Computed values

DFT (PBE) predicts that a sheet of Al2BN3 (+2% biaxial strain in its plane) has a frequency of the lowest Γ-point optical mode (negative values denote imaginary frequencies) of 214.0 cm-1. r2SCAN meta-GGA gives tetragonal TaGe2 in No. 139 (at a pressure of 3 GPa) a frequency of the lowest Γ-point optical mode (negative values denote imaginary frequencies) of 172.0 cm-1.